Simulation summary

LDA run on Br2 Pd1 S6 [P-1] finished: hole effective mass mh* harmonically averaged over directions = 1.208 m_e
r2SCAN+rVV10 run on C2H12F6N6Ti [C2/m], biaxially strained by +2.4% in the (001) plane finished: V/N = 9.5 Å3/atom
PET-OMAD-S (machine-learned potential) run on Ti4C3Pb [R-3m] finished: lowest zone-center optical phonon frequency (negative if imaginary) = 55.67 cm-1
LDA run on MoSn2 [Fddd] finished: electronic density of states near the Fermi level (within about 0.4 eV) = 0.524 states/eV per atom
AK13 run on Ca1 O4 Sn2 Zn1 [Imm2] finished: electron band mass = 0.33 m_e
r2SCAN run on O2 Sb2 Se1 [Immm], under 2 GPa pressure finished: lattice parameter a = 3.813 angstrom, cell parameter along the b axis = 4.091 angstrom, unit-cell parameter c = 12.99 angstrom, volumetric mass density = 5.811 g/cm³, average nearest-neighbor distance = 2.354 angstrom, minimum first-shell distance around Se = 2.848 angstrom
PBEsol+SOC run on Ni3In [Pm-3m] finished: electronic density of states near the Fermi level (within about 0.2 eV) = 1.048 states/eV per atom, maximum spin magnetic moment on a single atom = 0.250 Bohr magnetons, highest atom-resolved orbital moment mL in absolute value = 0.021 Bohr magnetons
r2SCAN run on Ag3 La4 Pd1 [Pmm2], biaxially strained by +0.75% in the (001) plane finished: electronic density of states near the Fermi level (within about 0.2 eV) = 0.903 states/eV per atom, strain energy per atom = 0.278 meV per atom, average in-plane stress (σxx + σyy)/2 (tensile > 0) = 0.309 GPa
HSE06 run on M'-YTaO4, +2.4% [100]/[010] shear strain finished: average nearest-neighbor distance = 1.970 angstrom, minimum first-shell distance around Ta = 1.863 angstrom, longest Ta bond length in the first coordination shell = 2.215 angstrom
r2SCAN run on Cd2HgZnS4 [P1] finished: E_f = -0.68 eV per atom
MACE-MPA-0 (machine-learned potential) run on Ba1 Cu2 Pt3 [P6/mmm] finished: V/N = 18.6 Å3/atom
HSE06 run on Co1 P1 Se1 [P21/c] finished: calculated minimum vertical band gap = 1.547 eV
LDA run on In7GaSb8 [P-4m2] (remark: doubtful: it includes the strain energy of another functional's geometry) finished: E_f = -0.08 eV per atom
PBEsol run on Mg1 Pd2 Ti1 [Cmmm] finished: electronic density of states near the Fermi level (within about 0.2 eV) = 0.739 states/eV per atom
r2SCAN+D3(BJ) run on HfPt2S2Se4 [P3m1] finished: V/N = 21.8 Å3/atom
DD-RSH-CAM run on C26H12Te8 [P-1] finished: calculated minimum vertical band gap = 2.305 eV